Computed values

| formula | symmetry | system | functional | remark | formation energy E_f [eV] |
|---|---|---|---|---|---|
| La2P2PtRh | P3m1 | neutral La monovacancy, 54-atom supercell, referenced to the pure elements | DFT-HSE06 | doubtful: it includes the strain energy of another functional's geometry | 5.11 |
| Ga5Al2As6Sb | Cm | neutral Ga-on-Al antisite (next to 4 As), 42-atom cell, from the pure elements | MACE-MPA-0 (machine-learned potential) | - | 0.28 |
| Cr5MnSi2 | P-4m2 | neutral Si vacancy, 32-atom cell, from the pure elements | PET-OMat-S (machine-learned potential) | - | 4.09 |
| Co2Ga3Sr | Cmcm | neutral Co self-interstitial, 24-atom supercell, referenced to the pure elements | DFT-r2SCAN | - | 2.19 |
| BaPd4SnP2 | P4/mmm | neutral Ba vacancy, 32-atom cell, from the pure elements | optB88-vdW | doubtful: it includes the strain energy of another functional's geometry | 3.36 |
| As2Ga8P3Sb3 | P3m1 | neutral P self-interstitial, 48-atom supercell, referenced to the pure elements | BLYP | doubtful: it includes the strain energy of another functional's geometry | 3.02 |
| Mg2Zn4S5Te | P3 | neutral Zn-on-Mg antisite (4-fold site), 36-atom cell, from the pure elements | DFT-PBEsol | - | 1.25 |
| TiPd12Sn3 | P4/mmm | neutral Pd vacancy (site 5 of 5), 32-atom cell, from the pure elements | SevenNet-0 (machine-learned potential) | - | 0.84 |